## Y4TeSe2S (P2/m)
r2SCAN meta-GGA results
DOS at the Fermi level (SOC included): 0.34 per eV per atom

## AlAu2Cu4 (Cmmm)
r2SCAN meta-GGA results
DOS at the Fermi level (SOC included): 0.34 per eV per atom

## BaAu3Si (P4/nmm)
r2SCAN meta-GGA results
DOS at the Fermi level (SOC included): 0.48 per eV per atom

## CaIrP (P213)
r2SCAN meta-GGA results
DOS at the Fermi level (SOC included): 0.19 per eV per atom
cohesive energy with SOC: 5.07 eV/atom